Simulation summary

orthorhombic Ba₃GaSb₃ (Cmce), (001) face | learned potential, on a structure that it relaxed and DFT didn't | MLIP adsorption energy of S (MLIP-relaxed structure, no DFT relaxation): -1.16 eV
orthorhombic Mo₂O₁₁V₂ (Pmmn) | r2SCAN+rVV10 | magnetization M: 0.00 Bohr magnetons per atom
Re3Ir4 (P63/m), (21-30) surface | r2SCAN | surface energy per unit area: 3.28 J m⁻²
monoclinic AlCu₂GaS₂Se₂ (C2) | r2SCAN | G-modulus: 35 GPa | tensile modulus: 91 GPa
ZnMoO4 (I-4), (100) surface, on: cation | r2SCAN+U | energy change upon H₂O adsorption on a metal or metalloid ion: -0.82 eV | energy change upon NH₃ adsorption on a metal or metalloid ion: -1.21 eV | relative energy of adsorption ΔE_ad(H₂O) − ΔE_ad(NH₃) at a surface metal or metalloid ion: 0.39 eV
monoclinic BrLiO₂Te (P2₁/m) | r2SCAN+rVV10 | D_calc: 4.80 g/cm³ | energy relative to the most stable decomposition products: -7 meV per atom | energy of cohesion: 3.64 eV/atom
trigonal GaO₆ScTe (P321) | r2SCAN+rVV10 | G-modulus: 86 GPa | tensile modulus: 225 GPa
B2O3 (R-3c) | r2SCAN, with faces that a learned potential relaxed and DFT didn't | E_f (5 nm NP, from slabs relaxed by MLIP, not DFT): -2.479 eV/atom
Nb2CBi2 (R-3m), (0001) surface | r2SCAN+rVV10 | surface energy per unit area: 0.20 J m⁻²
tetragonal PdSbSeTa₆ (P4mm) | rev-vdW-DF2 | ΔH_f: -0.26 eV/atom
monoclinic Bi₈Ga₁₄IrO₃₆Tl (P2) | r2SCANh | magnetization M: 0.00 Bohr magnetons per atom
CsAg2Zn2AsTe2 (P-4m2) | r2SCAN+rVV10 | ΔH_f: -0.40 eV/atom